tetragonal AuAlSe2 (No. 84) / HLE16 / conduction-band effective mass: 0.85 m₀
trigonal InGa2N3 (No. 156) / SevenNet-l3i5 (machine-learned potential) (remark: without LO-TO splitting) / highest optical phonon frequency at Γ: 643 1/cm
monoclinic InNiO2 (No. 12) / PET-OMat-S (machine-learned potential) (remark: doubtful: it relaxed to a cell whose proportions differ from the given one's by over 8%) / highest Γ-point phonon frequency of the simulation cell: 571.0 1/cm
MgCN2 (R-3m) / DFT (PBEsol) / κl,avg (300 K): 23.97 W/(m K) / κ_lat ⊥ c at 300 K: 22.63 W/(m K) / κL along the c axis at 300 K: 26.65 W/(m K) / direction-averaged lattice contribution to the thermal conductivity at 300 K with every element isotopically pure: 24.71 W/(m K)
YScCS (P-6m2) / HSE06 hybrid DFT / heat of formation: -1.47 eV/atom
cubic ScGaF6 (No. 225) / DFT-LDA / heat of formation: -3.49 eV/atom
roquesite (CuInS2) / HISS / calculated Eg (direct): 1.691 eV; vs observed: band gap 1.5 eV (tetragonal, direct)
tetragonal ZrTa3Ge4Te4 (No. 107) / r2SCAN+D3(BJ) / heat of formation: -0.43 eV/atom
tetragonal CuAgMnSnSe4 (No. 82) / PET-OMat-S (machine-learned potential) / elastic constant C44: 21.95 GPa / Voigt-Reuss-Hill Poisson ratio ν_VRH: 0.357 / polycrystalline longitudinal sound velocity: 3.647 km s⁻¹ / aggregate shear-wave velocity VS: 1.719 km s⁻¹ / Debye temperature ΘD from the average sound velocity: 195.0 K
AgAl7 (Fmmm) / DFT (PBEsol) / calculated electronic band gap: 0.00 eV
trigonal CsLiZnF6 (No. 149) / PBEsol+D3(BJ) / density of states within about 0.2 eV of the Fermi energy: 1.079 states/eV per atom
orthorhombic Ti6Mn3TlIn2 (No. 65) / HSE06 hybrid DFT / cell volume per atom: 15.9 Å^3/atom